RbTa2Se4 (space group C2/m) was studied in r2SCAN+rVV10, where its nearest-neighbour bond length d(Ta–Se) equals 2.59 angstrom and its nearest-neighbour bond length d(Rb–Se) equals 3.33 angstrom. Within r2SCAN+rVV10, C9H9NO5S (space group P-1) is found to have a nearest-neighbour bond length d(H–O) of 0.97 angstrom, a nearest-neighbour bond length d(H–N) of 1.03 angstrom, a nearest-neighbour bond length d(C–H) of 1.08 angstrom, a nearest-neighbour bond length d(C–N) of 1.33 angstrom, a shortest C–C bond length of 1.37 angstrom and a nearest-neighbour bond length d(C–O) of 1.38 angstrom. YBiMoO6 (space group P-31c) was studied in r2SCAN meta-GGA, where its nearest-neighbour bond length d(Mo–O) equals 1.92 angstrom, its nearest-neighbour bond length d(Y–O) equals 2.24 angstrom and its nearest-neighbour bond length d(Bi–O) equals 2.38 angstrom. SrMgAmRuO6 (space group Pc) was studied in r2SCAN meta-GGA, where its nearest-neighbour bond length d(Ru–O) equals 1.94 angstrom, its nearest-neighbour bond length d(Mg–O) equals 2.04 angstrom, its nearest-neighbour bond length d(Am–O) equals 2.32 angstrom and its nearest-neighbour bond length d(Sr–O) equals 2.47 angstrom. Na3Tl3PbCl8 (space group R-3m) was studied in r2SCAN+rVV10, where its nearest-neighbour bond length d(Na–Cl) equals 2.81 angstrom, its nearest-neighbour bond length d(Pb–Cl) equals 2.88 angstrom and its nearest-neighbour bond length d(Tl–Cl) equals 3.18 angstrom. Fe2NiPt (space group Pmmm) was studied in r2SCAN meta-GGA, where its shortest Fe–Fe bond length equals 2.44 angstrom, its nearest-neighbour bond length d(Fe–Ni) equals 2.56 angstrom and its nearest-neighbour bond length d(Ni–Pt) equals 2.62 angstrom. Within r2SCAN meta-GGA, Sr3In2F12 (space group P4/mbm) is found to have a nearest-neighbour bond length d(In–F) of 2.10 angstrom and a nearest-neighbour bond length d(Sr–F) of 2.50 angstrom. Hf6Co5Rh (space group C2/m) was studied in r2SCAN meta-GGA, where its nearest-neighbour bond length d(Hf–Co) equals 2.57 angstrom and its nearest-neighbour bond length d(Hf–Rh) equals 2.65 angstrom. Within r2SCAN+rVV10, K2Ge2Se5 (space group P21/m) is found to have a nearest-neighbour bond length d(Ge–Se) of 2.28 angstrom and a nearest-neighbour bond length d(K–Se) of 3.15 angstrom. Within r2SCAN meta-GGA, La4AsN2 (space group Cmcm) is found to have a nearest-neighbour bond length d(La–N) of 2.40 angstrom and a nearest-neighbour bond length d(La–As) of 2.99 angstrom. C12H15NO2 (space group P21) was studied in r2SCAN+rVV10, where its nearest-neighbour bond length d(C–H) equals 1.08 angstrom, its nearest-neighbour bond length d(C–O) equals 1.22 angstrom, its nearest-neighbour bond length d(C–N) equals 1.35 angstrom and its shortest C–C bond length equals 1.39 angstrom. Within r2SCAN meta-GGA, Zn2NBr (space group Pnma) is found to have a nearest-neighbour bond length d(Zn–N) of 1.86 angstrom and a nearest-neighbour bond length d(Zn–Br) of 2.59 angstrom.